First-principles data

The vacancy–carbon complex (v$_\text{Al}$–C$_\text{Al}$) in corundum (Al$_{2}$O$_{3}$) (charge 0, spin 1, about C1 symmetry, nucleus: Al with 6 O at 1.84 to 1.98 Å, 1.87 Å from the atom with the most spin) was studied in r²SCAN on HSE06 geometries (remark: the ground state is unsure), where its ²⁷Al quadrupolar coupling constant equals -2.51 MHz and its spin density integrated over the atom's Voronoi cell equals -0.007 electrons.